Calculated properties

PBE gives a silver-on-zinc substitution in zinc silicate-II (1 in 8) an a of 7.222 angstrom, a length of lattice vector c of 6.512 angstrom, an average distance from the dopant site to its 4 nearest neighbors of 2.179 angstrom and a per-atom volume change ΔV/V_0 of 2.600 %. PBE predicts that a neutral iridium vacancy in CsCl-type IrAl (32-atom cell) (remark: doubtful) has an electronic DOS in a window of about ±0.4 eV centered on the Fermi energy of 0.204 states/eV per atom. PBE+D3 predicts that an atomically thin sheet of ordered SnS1.5Se0.5 in Cm (2 layers) (remark: doubtful) has a reciprocal of the direction-averaged inverse hole effective mass of 0.458 m_0. HSEsol predicts that a (11-20)-oriented surface of ordered HgS0.5Se0.5 in P3m1 (8.5 Å film) has a theoretical minimum direct energy gap of 1.617 eV. r2SCAN gives the (110) surface of BeNi in Pm-3m (5.5 Å film) an electron work function of 5.09 eV. PBEsol gives a (001)-oriented surface of zinc(II) sulfide in P42/mnm (3.8 Å film) a conduction band minimum below the vacuum level of 3.18 eV. Experimentally, ZnS (phase not stated) has an electron affinity of 3.9 eV (300 K). LDA gives an atomically thin sheet of silver tetrachloroaluminate in C2/m (4 layers) a valence band maximum below the vacuum level of 6.62 eV. PBEsol gives rock-salt HfN in Fm-3m (remark: doubtful: it includes the strain energy of another functional's geometry) a formation energy from the elements of -1.89 eV/atom. In experiments on it, the formation enthalpy is -88.2 kcal/mol (B1, 298 K). r2SCAN+D3(BJ) predicts that a neutral nitrogen vacancy in disilicon dinitride oxide in Cmc21 (30-atom cell) has a total spin magnetic moment of the cell of 1 μB and a largest atomic spin magnetic moment of 0.055 μB. PBEsol gives a (110)-oriented surface of Ge2N2O in Cmc21 (14.8 Å film) a conduction band minimum below the vacuum level of 4.47 eV. PBEsol+SOC predicts that a (100)-oriented surface of IrPtGe2 in Pmn21 (7.4 Å film) has an electronic DOS in a window of about ±0.2 eV centered on the Fermi energy of 0.555 states/eV per atom. PBE predicts that the (101) surface of rutile MgF2 in P42/mnm (5.2 Å film) has a surface energy γ of 0.68 J m-2. PET-OMAD-S (machine-learned potential) gives a neutral tin antisite on the sulfur site (next to 3 Sn) in HfSn3S8 in R-3m (24-atom cell, from the pure elements) an energy of formation of 0.77 eV. PET-MAD-S 1.6 (machine-learned potential) gives CuAl2SiN4 in P-6m2 a lowest Γ-point phonon frequency excluding acoustic modes (imaginary reported as negative) of -102.5 1/cm. PBEsol predicts that a (001)-oriented surface of baddeleyite-type TaNO (7.7 Å film) has a conduction band minimum below the vacuum level of 5.13 eV. SCAN gives the (10-10) surface of hexagonal-diamond Ge in P63/mmc (13.9 Å film, hydrogen-capped) a theoretical minimum direct energy gap of 0.695 eV.